DFT results

DFT-r2SCAN gives PdRb2F6 [Fm-3m] a net spin moment of 0.0 μB per atom.
DFT-PBEsol predicts that Al2MgLa5 [Amm2] has a net spin moment of 0.0 μB per atom.
r²SCAN+U predicts that CoLiO2 [P-3m1] has a net spin moment of 0.0 μB per atom.
DFT-r2SCAN predicts that Ga [Imma] has a net spin moment of 0.0 μB per atom.
r²SCAN+D4 gives Ga2HfSe4 [P-3m1] a net spin moment of 0.0 μB per atom.
DFT-r2SCAN gives GaZn4LiO6 [C222] a net spin moment of 0.0 μB per atom.
DFT-r2SCAN predicts that MgLa3 [Pm-3m] has a net spin moment of 0.0 μB per atom.
r²SCAN+rVV10 predicts that Ga2In2ZnO7 [P63/mmc] has a net spin moment of 0.0 μB per atom.
DFT-r2SCAN predicts that SnRh4B2 [I4/mcm] has a net spin moment of 0.0 μB per atom.
r²SCAN+rVV10 predicts that NbCsN2 [Fd-3m] has a net spin moment of 0.0 μB per atom.
DFT-r2SCAN predicts that SnLi [I213] has a net spin moment of 0.0 μB per atom.
r²SCAN+rVV10 predicts that defect chalcopyrite HgGa2Se4 [I-4] has a net spin moment of 0.0 μB per atom.
DFT-HSE06 predicts that CuAgSe [Cmcm] has a net spin moment of 0.0 μB per atom.
r²SCAN+rVV10 predicts that Be3Li2K2F10 [P21212] has a net spin moment of 0.0 μB per atom.
optB86b-vdW gives Ge2BrCl3 [Pc] a net spin moment of 0.0 μB per atom.
DFT-r2SCAN predicts that Pt3IrSr4P4 [R3] has a net spin moment of 0.0 μB per atom.
r²SCAN+rVV10 predicts that SnRbBrF2 [P21/m] has a net spin moment of 0.0 μB per atom.
DFT-PBEsol gives CdBa3N [P63/mmc] a net spin moment of 0.1 μB per atom.
DFT-r2SCAN predicts that cubic Al3Ti has a net spin moment of 0.0 μB per atom.
DFT-r2SCAN predicts that Re2WMg2O12 [C2/c] has a net spin moment of 0.0 μB per atom.
DFT-HSE06 predicts that LiCu3O2 [R-3m] has a net spin moment of 0.0 μB per atom.
HSE06+D3 predicts that SbOCl [P21/m] has a net spin moment of 0.0 μB per atom.
r²SCAN+rVV10 gives BiSb [R-3m] a net spin moment of 0.0 μB per atom.
r²SCAN+rVV10 predicts that PdBaAs [P213] has a net spin moment of 0.0 μB per atom.
r²SCAN+rVV10 predicts that NbS2BrCl [P-1] has a net spin moment of 0.0 μB per atom.
DFT-r2SCAN predicts that Nd2Ti2O7 [I4/mmm] (remark: 4f moments left out) has a net spin moment of 0.0 μB per atom.
DFT-r2SCAN gives Li2TbN2 [I4/mmm] (remark: 4f moments left out) a net spin moment of 0.0 μB per atom.
r²SCAN+rVV10 gives As4O6 [I-43m] a net spin moment of 0.0 μB per atom.
r²SCAN+U predicts that MoLi2F5 [I4/m] has a net spin moment of 0.0 μB per atom.
DFT-r2SCAN predicts that RuLaBN [P4/nmm] has a net spin moment of 0.0 μB per atom.
DFT-PBEsol predicts that RhLiN [P-6m2] has a net spin moment of 0.0 μB per atom.
DFT-PBEsol predicts that TaAu3Te4 [P-43m] has a net spin moment of 0.0 μB per atom.